DFT results

| formula | space group | theory | remark | highest phonon at Γ with LO-TO splitting [cm⁻¹] | expt. |
|---|---|---|---|---|---|
| 1T-PtS2 | P-3m1 | r2SCAN+rVV10, harmonic | - | 344 | - |
| scheelite SrWO4 | I41/a | r2SCAN | - | 941 | - |
| anatase titania | - | HSE06+D3 | - | 908 | - |
| ferroelectric sodium nitrite | - | B3LYP | - | 1414 | - |
| LiNiPO4 | Pnma | r2SCAN+D3 | with HSE06's ε∞ | 1185 | - |
| zircon-type lutetium orthovanadate | I41/amd | revPBE+D3 | - | 943 | - |
| alpha-beryllia | - | RPBE | - | 1050 | zone-centre LO phonon = 1095 cm⁻¹ (wurtzite (bromellite), A1) |
| portlandite slaked lime | - | r2SCAN+D3 | - | 3818 | - |
| spinel zinc cobaltite | - | r2SCAN+D3 | - | 732 | - |
| chalcopyrite silver thiogallate | - | HSEsol | - | 404 | - |
| lithium metagermanate | Cmc21 | HSEsol | - | 927 | - |
| beta-caesium sulfate | - | PBEsol, harmonic, on the crystal relaxed again in that | - | 1128 | - |